DFT results

Compound  Space group  Case  Functional  Lowest q = 0 optical phonon frequency ν<sub>opt</sub> (minus sign if imaginary) [cm^-1]
CdY<sub>2</sub>Ag  P4/mmm, #123  on the lattice of MgY2Ag  PET-MAD-S 1.6 (machine-learned potential)  79.52
MgHg<sub>2</sub>Zn<sub>3</sub>Te<sub>6</sub>  P3m1, #156  -3.6% uniaxial strain along [0001]  r²SCAN  15.17
NbPtZn  P-6m2, #187  -  GAM  64.11
BePb<sub>3</sub>S<sub>4</sub>  I-42m, #121  -  GGA-PBEsol  -53.38